Computed values

When NbTi₃O₈ (space group C2/m) (uniaxial strain ∥ [100]: +1.2%) is calculated with DFT (PBE), the largest local magnetic moment (spin contribution) is 0.090 μB, the strain energy E_s is 0.662 meV/atom and the tension-positive uniaxial stress is 1.673 GPa.

When Pb₂BiVO₆ (space group Amm2) is calculated with DFT (PBEsol), the calculated density is 7.654 g/cc, the ⟨d_NN⟩ is 1.989 Å, the a is 7.528 Å, the b lattice parameter is 6.288 Å, the cell parameter along the c axis is 7.061 Å and the Bi-site bond length averaged over the 6 nearest neighbours is 2.378 Å.

We ran DFT (PBEsol) on InGaS3 (space group C2/m) (+1% biaxial strain in the (001) plane) and found that its V/N is 21.9 Å^3/atom.

We ran rSCAN on zinc-blende GaBi (space group F-43m) and found that its V/N is 32.0 Å^3/atom.

We ran rigid-ion Morse (force field) on pyrophanite (MnTiO3) (space group R-3) (-4.5% biaxial strain in the (0001) plane, other dimensions held) and found that its strain energy E_s is 64.75 meV/atom and its avg. in-plane stress (+ = tension) is -22.62 GPa.

When KBiZr₂O₆ (space group C2/m) (under biaxial strain of +1.5% in the (010) plane) is calculated with MACE-MPA-0 (machine-learned potential), the strain energy E_s is 4.343 meV/atom and the avg. in-plane stress (+ = tension) is 2.445 GPa.

When InAl2BP4 (space group P3m1) is calculated with PET-OMAD-S (machine-learned potential) (remark: without LO-TO splitting), the highest phonon wavenumber at q = 0 (without LO–TO splitting) is 675 1/cm.

When Sn₅S₃Se₇ (space group Cm) is calculated with PET-OMAD-S+D3(BJ) (machine-learned potential), the shear modulus (VRH average) is 21.64 GPa, the Hill-averaged Young's modulus is 55.62 GPa and the polycrystalline Poisson's ratio ν (Hill average) is 0.285.

When Mg₂Si (space group Fm3̄m) is calculated with r2SCAN+D3(BJ), the computed electronic band gap is 0.42 eV. Measurements on it find a band gap of 0.77 eV (antifluorite, 0 K, indirect).

When LaMn₂Ge₂ (space group I4/mmm) (under biaxial strain of -3% in the (001) plane) is calculated with DFT (PBE), the magnetic moment is 0.82 μ_B/atom. When unstrained LaMn2Ge2 (I4/mmm) is measured, the saturation moment per atom is 0.62 μB (single crystal, 0 K, magnetization).

We ran GW (G₀W₀@LDA) on antifluorite Li₂S (space group Fm3̄m) and found that its computed electronic band gap is 5.15 eV.

When MgZn₂O₃ (space group P3m1) (under biaxial strain of -3% in the (101̄0) plane) is calculated with DFT-LDA, the strain energy E_s is 10.79 meV/atom and the avg. in-plane stress (+ = tension) is -4.840 GPa.

We ran DFT (PBE) on wurtzite CdSe (+2% strain along the [0001] axis, no transverse cell relaxation) and found that its lowest zone-centre optic mode frequency (negative when imaginary) is 36.44 1/cm.

When ScCoTeSe (space group P3m1) is calculated with r2SCAN meta-GGA (remark: doubtful: it includes the strain energy of another functional's geometry), the ΔE_f is -0.76 eV atom⁻¹.

We ran DFT (PBE) on In₂Ga₂N₃Sb (space group Pm) and found that its N-site bond length averaged over the 4 nearest neighbours is 2.087 Å.

When SnSiO₄ (space group Imm2) is calculated with DFT (PBEsol), the V/N is 21.0 Å^3/atom.

We ran MACE-MPA-0 (machine-learned potential) on rock-salt ScSb (space group Fm3̄m) and found that its longitudinal sound speed in the polycrystalline material is 4.704 km/s, its v_t (polycrystal) is 2.731 km/s and its Debye temperature Θ_D from the average sound velocity is 306.3 K.

We ran DFT (PBE) on PtPd₂NiGe₄ (space group Pm) (under biaxial strain of -0.75% in the (001) plane) and found that its V/N is 15.9 Å^3/atom.

When CoPdSi₂ (space group P2₁) is calculated with DFT (PBEsol), the N(E) within ~0.2 eV of E_F is 0.424 states/eV per atom.

We ran PBE+D3(BJ) on InGaAlP₃ (space group Imm2) ((001) biaxial strain, ε_∥ = +2%, ε_⊥ = 0) and found that its strain energy E_s is 9.257 meV/atom and its avg. in-plane stress (+ = tension) is 3.225 GPa.

When MgTi2O4 (space group Fd-3m) (-1% biaxial strain in the (001) plane) is calculated with HSEsol, the magnetic moment is 0.29 μ_B/atom.

When Ba₂CaSi₆ (space group P3̄m1) is calculated with PET-OMat-S (machine-learned potential), the stiffness matrix element C44 is 46.47 GPa, the polycrystalline Poisson's ratio ν (Hill average) is 0.240, the longitudinal sound speed in the polycrystalline material is 5.138 km/s, the v_t (polycrystal) is 3.005 km/s and the Debye temperature Θ_D from the average sound velocity is 342.9 K.

When HfPt₃Te₈ (space group C2/m) is calculated with DFT-LDA, the computed electronic band gap is 0.00 eV.

We ran GFN1-xTB (tight binding) on Ti₄VN₅ (space group R3̄m) (under biaxial strain of +2.25% in the (112̄0) plane) and found that its V/N is 8.9 Å^3/atom.